DFT results

dissociative attachment process e + SiH₃OO → O⁻ + SiH₃O in the gas phase, parent molecule: silylperoxyl radical by r2SCAN-D4//ωB97X-D3(BJ) (remark: not checked against measurements) -> thermochemical threshold Eth(0 K) 1.22 eV
ordinary silicon-silicon bond near the boundary between nitridated SiO₂ and the Si(001) surface, 1.2 Å into the Si from interface 1, total charge 0, reaction: Si-Si + HCl → Si-Cl + H-Si by r²SCAN (remark: one path at one site in one model; a route with other bond changes is lower; more than one step, with one saddle converged; only H's modes are counted, with one too many at the saddle; not checked against measurements) -> change in forward barrier height due to zero-point energy, for hydrogen -0.038 eV, ZPE correction to Ea,fwd with D in place of H -0.027 eV, zero-point shift of the backward barrier, protium -0.035 eV, ΔE_ZPE,rev (D) -0.025 eV, zero-point energy of the products minus that of the reactants, with hydrogen -0.003 eV, zero-point energy contribution to ΔE of reaction, with deuterium -0.002 eV
hexagonal Zr in P6₃/mmc, Ni impurity by RPBE on r2SCAN geometries (remark: the same calculation in r2SCAN missed its lab check) -> equilibrium Ea for interstitial diffusion, from the ground-state site 0.54 eV
a-InGaZnO₄ (low density, 5.53 g/cc), Zn atom (bonded to 4 O; 3.35 Å from the defect) at an O vacancy (charge 0; the missing O was bonded to 3 In and 1 Ga; nearest metals In at 2.2 Å, Ga at 2.2 Å, In at 2.4 Å, In at 2.8 Å and In at 3.0 Å) by r²SCAN (remark: not checked against measurements; a learned potential made the glass; with the core hole its sign may differ) -> Zn 1s binding energy shift in the initial-state approximation, relative to the Zn mean in the pristine film -0.04 eV, initial-state chemical shift of the Zn 1s XPS binding energy from the same atom's defect-free value 0.01 eV